| Compound | Space group | System | Method | Result | experimental value |
|---|---|---|---|---|---|
| caesium silver antimony chloride double perovskite | - | biaxially strained by +3.6% in the (111) plane, cell otherwise fixed | GLLB-SC | orientationally averaged effective hole mass (harmonic average) 0.544 m_e | - |
| CaCN2 | R-3m | +1.6% biaxial strain in the (0001) plane | DFT-PBE | orientationally averaged effective hole mass (harmonic average) 0.884 m_e; energy relative to the unstrained structure 2.432 meV/atom; ⟨σ_∥⟩ (tension positive) 1.611 GPa | - |
| wurtzite zinc monoxide | P6_3mc | ε_biax = +1.5% in the (0001) plane | DFT-PBE | orientationally averaged effective hole mass (harmonic average) 0.395 m_e; energy relative to the unstrained structure 3.545 meV/atom; ⟨σ_∥⟩ (tension positive) 2.994 GPa | unstrained ZnO (wurtzite, P63mc): hole mass = 0.59 m_e |
| Zn2STe | P-4m2 | - | DFT-PBE | orientationally averaged effective hole mass (harmonic average) 0.244 m_e | - |